First-principles data

ordered W₀.₅Mo₀.₅S₂ (R3m, rhombohedral) (-0.75% uniaxial strain along [1-100]) was studied in GFN1-xTB (tight binding) (remark: doubtful: it relaxed to a cell whose proportions differ from the given one's by over 8%), where its energy relative to the unstrained cell equals 0.538 meV/atom and its uniaxial stress, positive in tension equals -1.317 GPa.

Within PBEsol, Zr3O (P6322) (+1.5% biaxial strain in the (10-10) plane) is found to have an energy relative to the unstrained cell of 5.037 meV/atom and a mean in-plane stress, positive in tension of 3.252 GPa.